Within hybrid DFT (HSE06), the (0 1 0) surface of AgSiF5 (space group C2/c, monoclinic) (terminated by 2 F, with Ag beneath, from the bulk band edges) is found to have an ionization potential (IP) of 8.47 eV.
Within hybrid DFT (HSE06), a nearest-neighbor Na_Cu–Mg_Cu pair in cuprite (Cu2O) (remark: the host may rearrange around Mg_Cu–Na_Cu(-1)) is found to have a transition level ε(−/+) measured from the VBM of 1.63 eV and a transition level ε(−/+) measured down from the CBM of 0.40 eV.
luzonite-type InGa3P4 (space group P-43m) was studied in DFT (r2SCAN), where its theoretical smallest direct band-gap energy E_g,dir equals 1.60 eV.
Within r²SCAN+rVV10 with HSE06 band edges, a Ni_Sn center in AgCuZnSnSe4 (space group I-4, tetragonal) (growth conditions giving the lowest defect formation energy) (remark: further charges may be stable) is found to have a midgap formation energy of 1.16 eV.